Computed values

compound  system  functional  remark  Arrhenius activation energy of the reaction from the adsorbed state at 250 °C [eV]  log10(A / s⁻¹) for the reaction from the adsorbed state at 250 °C  log10 of the rate constant from the adsorbed state in s⁻¹ at 250 °C  log kb (base 10, backward reaction, s⁻¹) at 250 °C  log10 of the reactive sticking coefficient at 250 °C
bare ruthenium(0001)  reaction Ru(EtCp)2 → C14H17Ru* + H* (by C-H scission; Ru(EtCp)2 = bis(ethylcyclopentadienyl)ruthenium) at a full inhibitor layer of pyridine (bound by pyridine → pyridine*; 2.5 per nm²), 1.57 nm² supercell, gas pressure 10 Pa  transition-state theory on r2SCAN+rVV10  not checked against measurements; other bonds change too; the inhibitors move aside, over an unknown barrier; with estimated vibrations  0.71  12.8  6.0  6.1  -4.4